Computed values

| compound | system | method | remark | result |
|---|---|---|---|---|
| interstitial hydrogen in amorphous indium zinc oxide (In:Zn = 1:5) | 150-atom sample no. 5 | HSE06 (relaxed in HSE06) + transition-state theory with r²SCAN prefactors | a learned potential made the glass; the activation energy is too high, to judge by measurements | log10 of the defect's diffusivity in cm²/s (charge +1, at 100 °C) -17.1; log10 of the defect's diffusivity in cm²/s (charge +1, at 200 °C) -13.6; log10 of the defect's diffusivity in cm²/s (charge +1, at 300 °C) -11.3; log10 of the defect's diffusivity in cm²/s (charge +1, at 400 °C) -9.7 |
| hydroxylated monoclinic ZrO2(-111) (4.5 bridging OH per nm²) with adsorbed N2 | coverage 0.75 per nm², intact | r²SCAN+rVV10 | - | deformation energy of the surface 0.02 eV; deformation energy of the adsorbate 0.00 eV; interaction energy of the deformed adsorbate and surface -0.36 eV; nonlocal dispersion term of the adsorption energy -0.13 eV; zero-point energy change on adsorption 0.04 eV; highest harmonic wavenumber of the adsorbate 2430 cm-1 |
| isolated Li atom on suspended single-layer h-BN containing a hexavacancy whose 6 edge atoms are each passivated by one H | - | rev-vdW-DF2 on r²SCAN+rVV10 geometries | the same calculation in r2SCAN+rVV10 missed its lab check | binding energy (at its deepest site, against the free atom, positive if bound) 0.30 eV; energy relative to the free atom (at the transition state for passing through) 0.17 eV; energy relative to an adatom on the pristine sheet (at its deepest site) -0.12 eV; energy relative to an adatom on the pristine sheet (at the transition state for passing through) 0.35 eV |
| H at the Σ11 (332)[1-10] symmetric tilt grain boundary in bcc Mo | interstitial, 1.07 solute atoms per nm² | r²SCAN + Landauer transport | this method missed its lab check on pure metals' clean boundaries; may not be converged | specific resistance added to the clean boundary's -0.002 fΩ m²; specific resistance 0.913 fΩ m²; mean electron reflection probability 52.3 %; Landauer conductance per area 0.5735 ×10¹⁵ S/m² |